Compound & Symmetry & System & Functional & Result \\
\hline
AuInSb$_{2}$ & No. 160 & $\mathrm{Sn_{In}}$ center, 1 in 7 & PBE & cell length a 4.496 Å; c-axis lattice parameter 22.67 Å; average distance from the impurity site to the 4 nearest atoms 2.858 Å; volumetric strain based on volume per atom 0.010 % \\
Ag$_{4}$Al$_{5}$Cu & No. 187 & $\mathrm{Cd_{Ag}}$ center (site 1 of 2), 8.33% Cd & PBEsol & cell length a 2.906 Å; c-axis lattice parameter 21.70 Å; average distance from the impurity site to the 12 nearest atoms 2.884 Å; volumetric strain based on volume per atom 1.101 % \\
In$_{2}$N$_{4}$ScY & No. 12 & - & PBE & cell length a 10.83 Å; cell length b 3.363 Å; c-axis lattice parameter 5.844 Å; density 6.655 g/cm^3; nearest-neighbor distance averaged over all atoms 2.316 Å; angle β between the conventional lattice vectors a and c 100.2 ° \\
BrPSi & No. 46 & - & PBE+D3(BJ) & cell length a 5.747 Å; cell length b 4.907 Å; c-axis lattice parameter 11.21 Å \\
rutile-type zirconia & - & $\mathrm{F_{O}}$ center, under +1% of biaxial strain in the (001) plane, 25% F & PBEsol & cell length a 4.902 Å; average distance from the impurity site to the 3 nearest atoms 2.207 Å; volumetric strain based on volume per atom 1.387 % \\
Bi$_{2}$MnSe$_{2}$Te$_{2}$ & No. 1 & $\mathrm{I_{Se}}$ center (next to 3 Bi), 1 in 8 & PBE+D3(BJ) & cell length a 4.174 Å; cell length b 4.191 Å; c-axis lattice parameter 13.41 Å; average distance from the impurity site to the 3 nearest atoms 3.204 Å; volumetric strain based on volume per atom 2.993 % \\
4H-silicon carbide & - & $\mathrm{P_{C}}$ center (site 2 of 2), 1 in 16 & PBEsol & cell length a 3.116 Å; c-axis lattice parameter 10.20 Å; average distance from the impurity site to the 4 nearest atoms 2.167 Å; volumetric strain based on volume per atom 3.767 % \\
MgZnO2 & Cm & - & r²SCAN & cell length a 21.35 Å; cell length b 3.264 Å; c-axis lattice parameter 5.613 Å \\
C40 molybdenum disilicide & - & $\mathrm{Ga_{Si}}$ center, 1 in 18 & PBEsol & cell length a 4.596 Å; c-axis lattice parameter 6.546 Å; average distance from the impurity site to the 10 nearest atoms 2.633 Å; volumetric strain based on volume per atom 0.651 % \\
Na$_{2}$S$_{3}$Zn$_{2}$ & No. 14 & $\mathrm{Pb_{Na}}$ center, 1 in 8 & PBEsol & cell length a 6.914 Å; cell length b 7.084 Å; c-axis lattice parameter 6.776 Å; average distance from the impurity site to the 3 nearest atoms 2.941 Å; volumetric strain based on volume per atom 0.630 % \\
Ga$_{2}$SeTe & No. 160 & $\mathrm{Cd_{Ga}}$ center (next to 1 Ga and 3 Se), 1 in 14 & PBE+D3(BJ) & cell length a 3.967 Å; c-axis lattice parameter 23.94 Å; average distance from the impurity site to the 4 nearest atoms 2.653 Å; volumetric strain based on volume per atom -0.323 % \\
Ge2PBr & Pmn21 & - & rev-vdW-DF2 & cell length a 3.765 Å; cell length b 11.01 Å; c-axis lattice parameter 4.520 Å; density 4.541 g/cm^3; nearest-neighbor distance averaged over all atoms 2.501 Å; average interlayer spacing 11.01 Å \\